Computed values

According to ωB97X-D3(BJ), the gas-phase ligand exchange Co(EtCp)2 + AlH3 → CoH(EtCp) + AlH2(EtCp) has a Co-H distance (new bond in the first product) of 1.58 Å, a Co-H Mayer bond order (new bond in the first product) of 0.97, a Hirshfeld charge on the Co in the first product of 0.25 e, a Al-C distance (new bond in the second product) of 2.22 Å, a Al-C Mayer bond order (new bond in the second product) of 1.87 and a Hirshfeld charge on the Al in the second product of 0.39 e.